Simulation summary

Task: estimate the r²SCAN+rVV10 result for the reaction C=C + HBr → C(Br)-CH of one molecule with one C=C bond in a-C:H network whose H atomic fraction is 36% (represented by C96H54) (at one 1.34 Å bond picked as typical, with the attacked C bonded to 1 H and 2 C, and the double bond's other C to 3 C at angles of 114° and 123° to the bond) (remark: this method missed its lab check on reaction energies; the glass is a bond-switching model).
Answer: free energy of reaction (each gas at 1 bar, 25 °C) 2.02 eV, free energy of reaction (each gas at 1 bar, 400 °C) 2.67 eV and free energy of reaction (each gas at 1 bar, 900 °C) 3.53 eV

Q: What does r²SCAN + T-matrix and Boltzmann transport give for the Fe_Al defect in w-AlN (charge +2, 3 unpaired electrons, no free-carrier scattering, 1e20 defects/cm³) (remark: this method missed its lab check on dopants that give free carriers; the defect's scattering is probably a little low; leaves out scattering by the defect's spin or reorientation; rough, as its electronic state depends on the k-points; the force constants are rough)?
A: The mean phonon-defect scattering rate from the force-constant change alone (2 THz) is 2.4 ns⁻¹, the mean phonon-defect scattering rate from the force-constant change alone (3 THz) is 15 ns⁻¹, the mean phonon-defect scattering rate from the force-constant change alone (4 THz) is 57 ns⁻¹, the mean phonon-defect scattering rate from the force-constant change alone (6 THz) is 90 ns⁻¹, the mean phonon-defect scattering rate from the force-constant change alone (8 THz) is 89 ns⁻¹ and the mean phonon-defect scattering rate from the force-constant change alone (12 THz) is 140 ns⁻¹.

Task: estimate the LAK on r²SCAN geometries result for an In atom (bonded to 6 O; 2.81 Å from the defect) at interstitial H (charge +1; as a hydroxyl; nearest metals In at 2.6 Å, In at 2.7 Å, In at 2.7 Å, In at 2.8 Å and In at 2.8 Å) in indium zinc oxide (amorphous, 5 In per 1 Zn) (remark: such values missed their lab check, which had only other elements; a learned potential made the glass).
Answer: quadrupole coupling C_Q of ¹¹⁵In -138 MHz

Q: What does r2SCAN give for Sr-substituted Pbca Hf0.5Zr0.5O2 (antipolar orthorhombic), Sr/(all cations) = 6.25%, compensating O vacancy site fraction = 3.12% (clamped to the polar phase's (001) plane at 0% biaxial strain, in its own lowest orientation, one quasi-random Hf15Zr15Sr2O62 cell) (remark: not checked against measurements)?
A: The energy relative to the polar Pca21 film is -18.4 meV per formula unit.

Task: estimate the TASK on r²SCAN geometries result for the F-43m phase of InAs with Sb-for-As substitution at 6.25% of the As positions (doping level 1.1×10²¹ cm⁻³) (periodic array of neutral dopants, at the undoped r2SCAN+rVV10 lattice, no spin-orbit coupling) (remark: not checked against measurements).
Answer: band velocity relative to the undoped band's (corrected for the array's band folding, conduction band, at the level that one electron per dopant would reach) 1, spectral weight kept by the unfolded band (conduction band, at the level that one electron per dopant would reach) 97 %, share of the band on Sb (conduction band, at the level that one electron per dopant would reach) 2.8 % and share of the band on the replaced atom before doping (conduction band, at the level that one electron per dopant would reach) 3.1 %

Task: estimate the r²SCAN ΔSCF on HSE06 geometries result for an In atom (bonded to 6 O at 2.14 to 2.37 Å; 2.9 Å from the defect's centre; 2.0 Å into the amorphous In3GaZn2O8 from the interface) at an O vacancy with added H (charge +3; 1.1 Å into the amorphous In3GaZn2O8 from the interface) in a stack of amorphous HfO2 on amorphous In3GaZn2O8 (remark: atoms' shifts narrowly missed their lab check; one small model of the interface; includes a wider rearrangement of the stack; atoms move off their sites; the passivant doesn't stay bonded at the defect).
Answer: core-level In 3d binding-energy shift (relative to the mean line inside the amorphous In3GaZn2O8 without the defect) 0.85 eV

Q: What does r²SCAN+rVV10 give for the etch step (*Ge)2(*SiH)Ge• + IF5(g) → (*Ge)2(*SiH)GeF + IF4(g) (the dangling bond taking F from IF5) on (100)-oriented Si0.5Ge0.5 with a 2×1 surface whose dimer atoms each carry one H (1.22 nm² cell) (remark: this method missed its lab check on barriers; a barrierless path may exist; one random arrangement of the alloy; semilocal DFT tends to lower or remove radicals' barriers)?
A: The activation barrier (from the adsorbed state) is 0.22 eV and the transition-state energy (relative to the separated reactants) is -0.12 eV.

Task: estimate the PBEsol on HSE06 geometries result for the (S_O + H_i) complex in monoclinic HfO2 (charge 0, spin 1/2, on the O site with 3 Hf at a mean 2.08 Å, about C1 symmetry, nucleus: H with 1 S at 1.84 Å and 2 Hf at 1.98 to 2.36 Å, part of the defect and with the most spin) (remark: this charge is never the stable one).
Answer: isotropic ¹H hyperfine coupling a 548 MHz, axial ¹H hyperfine coupling b (A∥ = a + 2b) 7.16 MHz and net spin on the atom (in its Voronoi cell) 0.338 electrons

Q: What does LAK on r²SCAN geometries give for an O atom (bonded to 1 In and 2 Ga; 3.50 Å from the defect) at interstitial H (charge +1; as a hydroxyl; nearest metals Ga at 2.4 Å, In at 2.6 Å, In at 2.7 Å, In at 2.9 Å and Ga at 3.1 Å) in indium gallium oxide (amorphous, 1 In per 2 Ga) (remark: such values missed their lab check; a learned potential made the glass)?
A: The quadrupole coupling C_Q of ¹⁷O is 3.71 MHz.

Q: What does r2SCAN give for solute Hf atoms in MoP [P-6m2] (rich limits set by the pure elements or spontaneous vacancies, ignoring other compounds) (remark: this method missed its lab check; this route is in doubt)?
A: The equilibrium activation energy of diffusion by Mo vacancies, from its most stable site (Mo-rich) is 6.28 eV and the equilibrium activation energy of diffusion by Mo vacancies, from its most stable site (P-rich) is 4.87 eV.

Q: What does optB88-vdW on rev-vdW-DF2 geometries give for an ordered monolayer of the phosphonic acid C12H27O3P (R-PO(OH)2 → RPO3* + H2, R = dodecyl) on bare Ni(111) (3.21 molecules per nm², 1 per cell) (remark: not checked against measurements)?
A: The reaction energy per molecule (from the uncoated surface and the gas, negative if favourable) is -2.17 eV.

Task: estimate the r2SCAN result for a Ga atom (bonded to 5 O; 3.37 Å from the defect) at interstitial H (charge -1; as H on metal; nearest metals In at 1.8 Å, In at 2.2 Å, Zn at 2.8 Å, In at 3.2 Å and Ga at 3.4 Å) in amorphous indium gallium zinc oxide with an atomic ratio of In:Ga:Zn = 3:2:1 (remark: not checked against measurements; a learned potential made the glass; usually not the lowest form at this charge; without the cell's charged background, about 0.2 eV higher per unit of positive charge; with the core hole its sign may differ).
Answer: initial-state Ga 1s binding-energy shift (relative to its element's mean in the defect-free film) 0.01 eV and initial-state Ga 1s binding-energy shift (relative to the same atom without the defect) -0.12 eV

Task: estimate the CCSD(T)//ωB97X-D3(BJ) result for the gas-phase ion-pair formation e⁻ + SnCl3(O2CH) → SnCl2(O2CH)⁺ + Cl⁻ + e⁻ (remark: not checked against measurements).
Answer: thermochemical threshold energy at 0 K 7.89 eV

Q: What does HSE06 give for the Sb_Ga defect in β-Ga2O3 [C2/m] (charge +1, spin 1/2, on the Ga site with 6 O at a mean 2.00 Å, about Cs symmetry, nucleus: O with 2 Ga at 1.86 to 1.99 Å and 1 Sb at 2.05 Å, 2.05 Å from the atom with the most spin, mean of 2 alike) (remark: this charge is never the stable one)?
A: The principal ¹⁷O hyperfine value (smallest in size) is -91.5 MHz, the principal ¹⁷O hyperfine value (middle in size) is -91.9 MHz, the principal ¹⁷O hyperfine value (largest in size) is -141 MHz and the core-polarization part of the isotropic ¹⁷O hyperfine coupling is 12.0 MHz.

Q: What does PBEsol give for cation–anion codoped Pca2₁ ZrO2 (Sc on 6.25% of cation sites, H on 3.12% of anion sites) (stress-free, one quasi-random Zr30Sc2O62H2 cell, single domain, axis 1 the long one and 3 along the polarization as counted from fluorite) (remark: not checked against measurements)?
A: The elastic constant C44 is 78 GPa, the elastic constant C55 is 81 GPa and the elastic constant C66 is 114 GPa.

Task: estimate the rev-vdW-DF2 result for atomic I adsorbed on Al-terminated γ-TiAl(110) precovered with 7.3 I per nm² (1.37 nm² cell) (remark: the surface itself rearranges; the layer has a lower arrangement that the search missed; the search may have missed a lower arrangement of the layer; may include a further rebuilding of the surface).
Answer: shortest bond from adsorbate I to surface Al 2.74 Å and shortest bond from adsorbate I to surface Ti 3.13 Å

Task: estimate the optB88-vdW//rev-vdW-DF2 result for the reaction Hf(MeCp)(NH)* → Hf(NH)* + (MeCp)* on Hf/N-terminated HfN(100) (remark: this method puts whole depositions too far uphill).
Answer: reaction energy (each species adsorbed separately) 1.02 eV

Task: estimate the r2SCAN result for an O atom (bonded to 2 Ga and 2 Zn; 3.96 Å from the defect) at interstitial H (charge -1; as a hydroxyl; nearest metals Ga at 2.4 Å, Ga at 2.4 Å, Ga at 2.6 Å, Ga at 2.9 Å and Ga at 3.0 Å) in amorphous Ga-Zn oxide (Ga:Zn = 2:1) (remark: such values missed their lab check; a learned potential made the glass; metals trap two of the electrons; includes a lasting rearrangement of the glass; the sign means little, as η is near 1).
Answer: quadrupole coupling C_Q of ¹⁷O -2.71 MHz and field-gradient asymmetry η 0.96

Q: What does r²SCAN+rVV10 give for a Si dangling bond (three O back bonds) near the SiO2/Si(001) interface (model 2) (2.6 Å into the amorphous SiO2 from interface 1, total charge 0, reaction: Si• + NH3 → Si-NH2 + H) (remark: one path at one site in one model; the bonds that change differ from those named; the released atom ends up bonded, not free; only one step of a longer route, starting from an intermediate; not checked against measurements)?
A: The energy of the transition state relative to the neutral dangling bond alone and NH3 in the gas is -0.20 eV and the energy of the final state relative to the neutral dangling bond alone and NH3 in the gas is -1.11 eV.

Q: What does PBEsol on HSE06 geometries give for the (Y_La + Y_La) complex in hexagonal La2O3 (charge -1, spin 1/2, about C1 symmetry, nucleus: Y with 7 O at 2.23 to 2.78 Å, part of the defect, 7.2 Å from the atom with the most spin) (remark: the defect's images may have set the spin's place; the isotropic part lacks core polarization)?
A: The isotropic ⁸⁹Y hyperfine coupling a is 0.11 MHz and the axial ⁸⁹Y hyperfine coupling b (A∥ = a + 2b) is 0.02 MHz.

Q: What does r2SCAN give for an O atom (bonded to 1 Ga and 2 Zn; 3.47 Å from the defect) at interstitial H (charge -1; as H on metal; nearest metals In at 1.9 Å, In at 2.0 Å, In at 3.0 Å, Zn at 3.5 Å and Zn at 3.6 Å) in amorphous indium gallium zinc oxide with an atomic ratio of In:Ga:Zn = 2:1:3 (remark: not checked against measurements; a learned potential made the glass; usually not the lowest form at this charge; includes a lasting rearrangement of the glass; without the cell's charged background, about 0.2 eV higher per unit of positive charge; with the core hole its sign may differ)?
A: The initial-state O 1s binding-energy shift (relative to its element's mean in the defect-free film) is 0.35 eV and the initial-state O 1s binding-energy shift (relative to the same atom without the defect) is -0.03 eV.

Q: What does HSE06-D3(BJ)//r²SCAN+rVV10 give for the reaction Ga* + 3 F* + 2 Ga(NMe2)3(g) → Ga vacancy + 3 GaF(NMe2)2(g) at a top Ga atom (originally bonded to 6 F) on GaF3(01-12) at its sixfold site (2.01 nm² cell) (remark: r2SCAN+rVV10 missed its lab check on which materials etch)?
A: The overall reaction energy per atom removed is 3.42 eV.

Task: estimate the HSE06 on r²SCAN+rVV10 geometries result for non-polar orthorhombic (Pbcn) HfO2 with La on 6.25% of the cation sites and compensating vacancies on 1.56% of the O sites (clamped to the polar phase's (111) plane at +1% biaxial strain, in its own lowest orientation, one quasi-random Hf30La2O63 cell) (remark: not checked against measurements).
Answer: highest filled level relative to the polar Pca21 film's (aligned at the anions) -0.13 eV and lowest empty level relative to the polar Pca21 film's (aligned at the anions) -0.15 eV

Q: What does HISS + one-dimensional multiphonon theory with HSE06 coupling give for the (Mg_Si + F_i) complex in 4H-SiC (on the quasi-cubic site of Si, net spin 1 μB at charge 0 and 0 μB at charge -1) (remark: from an extrapolated curve; other routes probably dominate; such values missed their lab check badly, and real capture can be far faster)?
A: The direct multiphonon capture cross-section at 300 K (hole capture at charge -1) is 2e-16 cm².

Q: What does harmonic transition-state theory on RPBE//rev-vdW-DF2 give for the reaction Si2H6* → 2 SiH3* on Si-terminated tetragonal WSi2(112) precovered with 4.8 CH3 per nm² (1.24 nm² cell) (remark: the barrier may be too high, as the path starts above the reactants' lowest state; the layer rearranges into a higher form than its reference, and a lower one may exist)?
A: The log10 of the backward rate constant in s⁻¹ (300 °C, per site at unit coverages) is 0.8 and the log10 of the reaction probability per collision from the gas (300 °C, if the layer doesn't block it) is -29.2.

Q: What does PBEsol + Kubo-Greenwood give for a random distribution of In on the Ir sublattice of Ir [Fm-3m] (12.0 per 100 lattice sites, atoms at rest, averaged over directions)?
A: The residual resistivity is 54.5 μΩ cm and the residual resistivity per defect concentration is 4.5 μΩ cm per % of sites.

Q: What does DD-RSH-CAM give for the B_Se defect in ordered Mg0.125Zn0.875Se [F-43m] (an ordered alloy, on the 16e site with 4 Zn neighbours at a mean 2.47 Å)?
A: The zero phonon line (electron capture at charge 0) is 1.65 eV, the relaxation energy (electron capture at charge 0) is 0.53 eV, the mean phonon energy (electron capture at charge 0) is 31 meV, the lower bound on the Huang Rhys factor (electron capture at charge 0) is 17.0, the classical barrier to nonradiative capture (electron capture at charge 0) is 0.59 eV and the emission peak if radiative (electron capture at charge 0) is 1.12 eV.

Q: What does r²SCAN-D4//ωB97X-D3(BJ) give for the gas-phase dissociative ionization e⁻ + SeCl(NEt2) → Se(NEt2) + Cl⁺ + 2 e⁻ (remark: not checked against measurements)?
A: The thermochemical threshold energy at 0 K is 15.59 eV.

Q: What does harmonic transition-state theory on rev-vdW-DF2 give for the reaction Ti(CH3)Cl2* → Ti(CH3)Cl* + Cl* on Si/Ti-terminated Ti5Si3(0001) (remark: this method missed its lab check on barriers; the program warned about an electronic state)?
A: The log10 of the forward rate constant in s⁻¹ (200 °C) is 8.5, the log10 of the forward rate constant in s⁻¹ (300 °C) is 9.2, the log10 of the forward rate constant in s⁻¹ (400 °C) is 9.7 and the log10 of the backward rate constant in s⁻¹ (300 °C, per site at unit coverages) is 4.7.

Q: What does HSE06 ΔSCF give for an Al atom (bonded to 5 O at 1.83 to 1.95 Å and 1 F at 2.10 Å; bonded to the added F; 2.3 Å into the amorphous Al2O3 from the interface) at a Ga dangling bond (backed by two As and one O) with added F (charge 0; at the interface) in a stack of Al2O3 film on a cation-terminated (001) In0.5Ga0.5As substrate (remark: atoms' shifts narrowly missed their lab check; one small model of the interface; the alloy is an ordered stand-in; the frozen core made Al's shifts 12% off in test molecules)?
A: The core-level Al 2p binding-energy shift (relative to the mean line inside the amorphous Al2O3 without the defect) is -0.31 eV.

Task: estimate the r2SCAN result for Au [Fm-3m] (in shear on (111) along [1-10], other stresses relaxed).
Answer: lowest phonon frequency (over a small supercell's wavevectors without the translations, negative if imaginary, at 7% shear strain) 1.06 THz

Q: What does r²SCAN molecular dynamics give for a recoiling O atom in Si2N2O (sinoite structure, axes c < b < a, bonded to 2 Si, 200-atom cell at 0 K, kicked about 3° off the line of one of its bonds, towards that neighbour, 3° from pointing at a bonded neighbour, 84° from the c axis, on a line that passes 0.1 Å from the Si atom 1.6 Å ahead) (remark: not checked against measurements)?
A: The energy stored in the relaxed damage (after a recoil of 51.4 eV) is 21.15 eV.